Calculated properties

## monoclinic hafnia, Mn$_\text{Hf}$, charge -1, spin 2, about C1 symmetry, nucleus: O with 1 Mn at 1.88 Å and 2 Hf at 2.05 to 2.12 Å, 1.88 Å from the atom with the most spin
PBEsol on HSE06 geometries results
¹⁷O hyperfine coupling (A$_{xx}$ + A$_{yy}$ + A$_{zz}$)/3: 0.62 MHz
anisotropic ¹⁷O hyperfine coupling constant b (A∥ = a + 2b): 2.04 MHz
C$_{Q}$(¹⁷O): -3.10 MHz
Voronoi spin population of the atom: 0.040 electrons

## low quartz (silicon dioxide), P$_\text{Si}$–B$_\text{Si}$, charge -1, spin 1/2, about C1 symmetry, nucleus: O with 1 P at 1.61 Å and 1 Si at 1.62 Å, 1.61 Å from the atom with the most spin, the lower in isotropic coupling's size of 2 such
r2SCAN on HSE06 geometries results
remark: this charge is never the stable one; in a test radical the isotropic part was over 25% off the all-electron value
¹⁷O hyperfine coupling (A$_{xx}$ + A$_{yy}$ + A$_{zz}$)/3: -22.2 MHz
anisotropic ¹⁷O hyperfine coupling constant b (A∥ = a + 2b): -3.14 MHz

## α-aluminum oxide, Vac$_\text{Al}$–F$_\text{O}$, charge 0, spin 1, about C1 symmetry, nucleus: O with 4 Al at 1.86 to 2.07 Å, 2.28 Å from the atom with the most spin
HSE06 results
¹⁷O hyperfine coupling (A$_{xx}$ + A$_{yy}$ + A$_{zz}$)/3: -17.3 MHz
anisotropic ¹⁷O hyperfine coupling constant b (A∥ = a + 2b): -12.3 MHz
C$_{Q}$(¹⁷O): 3.41 MHz
EFG asymmetry parameter η: 0.72
Voronoi spin population of the atom: 0.141 electrons
spin-up minus spin-down s occupation in the atom's PAW sphere: 0.005 electrons